Calculated properties

We ran GW (G0W0@PBEsol) on BeCd2Hg2S5 (P1) and found that its calculated energy band gap is 1.57 eV. When the (110) surface of RuRh3 (P4/mmm) (7.5 Å film) is calculated with SCAN+rVV10 (remark: doubtful: it includes the strain energy of another functional's geometry), the E_surf is 3.23 J/m². We ran DFT-HSE06 on the neutral B interstitial in SnRhSr (P4/nmm) (periodic cell with 24 atoms) and found that its electronic DOS in a window of about ±0.4 eV centered on the Fermi energy is 0.602 states/eV per atom. When the W3Ti (010) surface (Immm) (slab thickness = 8.9 Å) is calculated with DFT-HSE06 (remark: doubtful: it includes the strain energy of another functional's geometry), the E_surf is 3.26 J/m². We ran DFT-HSE06 on AgPd4Ca5 (P4/mmm) (remark: doubtful: it includes the strain energy of another functional's geometry) and found that its ΔH_f is -0.66 eV per atom. We ran DFT-r2SCAN on the Co5ZrHf4 (110) surface (P4/mmm) (slab thickness = 8.8 Å) (remark: doubtful) and found that its E_surf is 2.16 J/m². We ran DFT (LDA) on Pt2TaS2Se4 (Cm) (remark: doubtful: it includes the strain energy of another functional's geometry) and found that its ΔH_f is -0.56 eV per atom. We ran DFT-PBEsol on a Ge-for-P substitution in copper(I) tetrathiophosphate (I-42m) (on 1 of 4 sublattice sites) and found that its calculated largest energy gap near the Fermi level is 0.756 eV and its calculated energy separation between the highest filled and lowest empty states is 0.000 eV.